First-principles data

Within SevenNet-0+D3(BJ) (machine-learned potential), Mg2Zn3Se5 [Imm2] is found to have a bulk modulus of 57 GPa.

Within r²SCAN+rVV10, Br [Cmce] (P = 2 GPa) (remark: doubtful) is found to have a hole mass (harmonic mean over directions) of 2.314 m_e.